P63/mmc C(0001) on P-1 In4Sn3O12(001) was studied in r2SCAN+rVV10 (remark: this method failed a lab check: work of separation), where its work of separation equals 0.36 J/m².
Within r2SCAN+rVV10, hexagonal NbN(10-10) grown on InSe(0001) [P63/mmc] (remark: this method failed a lab check: work of separation) is found to have a work of separation of 0.31 J/m².
BP(110) grown on CaCN2(01-12) was studied in r2SCAN+rVV10, where its work of separation equals 0.53 J/m², its shortest distance across equals 1.60 Å and its interface dipole equals 3.32 eV.
F-43m ZnS(110) on P2/c InTaO4(110) was studied in r2SCAN+rVV10, where its work of separation equals 1.25 J/m², its shortest distance across equals 2.01 Å and its interface dipole equals 0.55 eV.